Simulation summary

KI2 (P-1) by GGA-PBEsol → average volume per atom 46.1 Å^3/atom
MgCd₃Zn₂O₆ (P3m1) by PET-MAD-S 1.6 (machine-learned potential) → B0 116 GPa
Ba₃In₂Zn (P4/mmm), same cell size and shape as Ba₃Mg₂Zn by r²SCAN → avg. NN distance rNN 3.691 Å, mean bond length between the In site and its 14 nearest neighbours 3.965 Å
Ba₂SbAsO₇ (Imma) by EV93 → directionally averaged hole effective mass (harmonic mean) 1.498 mₑ